Simulation summary

HSE06 run on Ru3Rh (space group P-6m2) finished: bulk modulus K = 348 GPa
HSE06 run on GdYPd6In (space group P3m1) finished: bulk modulus K = 111 GPa
SevenNet-l3i5 (machine-learned potential) run on Cs2ZnCl3F2 (space group Amm2) finished: bulk modulus K = 11 GPa
HSEsol run on VZn2CdGa3 (space group C2/m) finished: bulk modulus K = 104 GPa
PBEsol run on FeAuZn (space group P4/nmm, tetragonal) finished: bulk modulus K = 144 GPa
rVV10 run on Mo5S3Se7 (space group Cm) finished: bulk modulus K = 51 GPa
PBEsol run on Na2LiCoH6 (space group P-3m1) finished: bulk modulus K = 22 GPa
WC run on RbKNaSb (space group F-43m) finished: bulk modulus K = 16 GPa
SevenNet-l3i5 (machine-learned potential) run on Ba3LaSr4Zn2 (space group Amm2, orthorhombic) finished: bulk modulus K = 14 GPa
PET-OMat-S (machine-learned potential) run on Cd3Zn3S4Se2 (space group Cm, monoclinic) finished: bulk modulus K = 55 GPa
PBEsol run on AgMnBr3 (space group C2/m, monoclinic) finished: bulk modulus K = 24 GPa
PBEsol run on Al8P5BiAs2 (space group Pm, monoclinic) finished: bulk modulus K = 75 GPa